Computed values

Q: What does r2SCAN meta-GGA give for Ru on the Ca site (RuCa) in cubic calcium fluoride (remark: this charge state isn't settled)?
A: The dNN(Ru–F) at q = -2 is 2.11 Å, the Ru displacement from the ideal lattice site, charge state -2 is 1.34 Å, the dNN(Ru–F) at q = -3 is 2.11 Å and the Ru displacement from the ideal lattice site, charge state -3 is 1.10 Å.

Task: estimate the HSE06 hybrid DFT result for Ru on the Al site (RuAl) in α-aluminum fluoride.
Answer: dNN(Ru–F) at q = +2 1.84 Å, Ru displacement from the ideal lattice site, charge state +2 0.00 Å, dNN(Ru–F) at q = +1 1.88 Å, Ru displacement from the ideal lattice site, charge state +1 0.00 Å, dNN(Ru–F) at q = 0 1.96 Å and Ru displacement from the ideal lattice site, charge state 0 0.00 Å